the (11-20) SnV2O6 surface (P-31m, #162) (t_film = 9.7 Å) was studied in r2SCAN meta-GGA (remark: doubtful: the run may have ended in a false, metastable or unconverged electronic or spin state), where its electron affinity χ equals 5.6 eV. Within r2SCAN meta-GGA, the (11-20) RbGeVCl6 surface (P312, #149) (t_film = 9.8 Å) (remark: doubtful: the cell isn't fully relaxed) is found to have an electron affinity χ of 5.4 eV. the (11-20) WPtSrO6 surface (P312, #149) (t_film = 5.2 Å) was studied in SCAN+rVV10 (remark: doubtful: a missing or small moment may come from starting with too little spin, or none), where its electron affinity χ equals 5.7 eV. the (11-20) TlPbCsBr6 surface (P312, #149) (t_film = 3.8 Å) was studied in HSE06 hybrid DFT, where its electron affinity χ equals 4.0 eV. Within HSE06 hybrid DFT, a neutral Sn monovacancy in a sheet of SnTiZrS6 (36-atom host supercell) is found to have an electron affinity χ of 5.4 eV. the (001) β-lead dioxide surface (t_film = 6.8 Å) was studied in optPBE-vdW, where its electron affinity χ equals 6.9 eV. the (010) Sc4STe5 surface (C2/m, #12) (t_film = 7.8 Å) was studied in DFT-LDA, where its electron affinity χ equals 4.8 eV. the (100) SnZrO4 surface (I-4m2, #119) (t_film = 5.9 Å) was studied in r²SCAN+D3(BJ)-ATM, where its electron affinity χ equals 3.5 eV.